Calculated properties

With r2SCAN, we obtain for tetragonal W2AlGeSi2 (P4mm, no. 99) an E_f of -0.18 eV/atom. With r2SCAN, we obtain for Mg3Pt5Be (P-62m) an E_f of -0.79 eV/atom. With r2SCAN+rVV10, we obtain for orthorhombic Ga8Ge (Fmmm, no. 69) an E_f of 0.12 eV/atom. With HSE06, we obtain for triclinic K6Si2H5S4F (P1, no. 1) an E_f of -0.99 eV/atom. With HSE06, we obtain for orthorhombic GeIrO4 (Cmmm, no. 65) an E_f of -1.17 eV/atom. Calculations on rhombohedral NaCo3GeO8 (R-3m, no. 166) with r2SCAN yield an E_f of -1.44 eV/atom. Calculations on cubic LuBiS3 (P213, no. 198) with r2SCAN+rVV10 yield an E_f of -1.32 eV/atom. With vdW-DF3-opt2, we obtain for monoclinic PbSnSeS (Cm, no. 8) an E_f of -0.50 eV/atom.